First-principles data

1. Ca4AgCuN2 (Amm2): GGA-PBEsol energy of formation -0.58 eV per atom
2. ordered ZnSi0.75Ge0.25O3 (No. 2): LDA (remark: doubtful: it includes the strain energy of another functional's geometry) energy of formation -2.29 eV per atom
3. SnSr2Sb2 (No. 36): LDA (remark: doubtful: it includes the strain energy of another functional's geometry) energy of formation -0.82 eV per atom
4. Sc5YC2 (No. 12): GGA-PBEsol (remark: doubtful: it relaxed to a cell whose proportions differ from the given one's by over 8%) energy of formation -0.29 eV per atom
5. Cu4NiCa (No. 187): r²SCAN energy of formation -0.12 eV per atom
6. La2Rh (R-3m): optPBE-vdW (remark: doubtful: it includes the strain energy of another functional's geometry) energy of formation -0.58 eV per atom
7. Zr2VTe6 (C2/m): rVV10 energy of formation -0.62 eV per atom
8. Al2VHf3C2 (No. 156): PET-OMat-S (machine-learned potential) energy of formation -0.63 eV per atom
9. Co8Pt (No. 139): r²SCAN (remark: doubtful: it includes the strain energy of another functional's geometry) energy of formation -0.03 eV per atom
10. Mo2HfO8 (No. 164), two-dimensional structure, 1 layer: HSE (remark: doubtful: it includes the strain energy of another functional's geometry) energy of formation -2.45 eV per atom
11. NiCo3Ir4Zr4Hf4 (No. 215): GGA-PBEsol (remark: not the ground state) energy of formation -0.61 eV per atom
12. ordered Mg0.25Hg0.5Zn0.25S (No. 160): r2SCAN+D3(BJ)+SOC (remark: doubtful: it includes the strain energy of another functional's geometry) energy of formation -0.80 eV per atom